[r2SCAN with half a core hole] non-crystalline In–Ga–Zn oxide with [In]:[Ga]:[Zn] = 4:2:3, O atom (neighbours Zn at 2.02 Å (which has 4 O), Zn at 2.05 Å (4 O), Zn at 2.11 Å (4 O), In at 2.13 Å (5 O); 2.62 Å from the defect) at an O vacancy (charge 0; the missing O was bonded to 2 In, 1 Ga and 1 Zn; nearest metals In at 1.7 Å, Zn at 1.9 Å, In at 2.5 Å, Ga at 2.6 Å and Zn at 3.5 Å), 1 eV line broadening, absolute energy scale set by the measured peak of ZnO (remark: not checked against measurements; a learned potential made the glass; it may ionize in a larger cell): maximum cross-section σ_max of the 1st of 2 O K-edge absorption peaks = 1.17 Mb, oxygen K-edge photoabsorption cross section at peak 2 of 2 = 0.89 Mb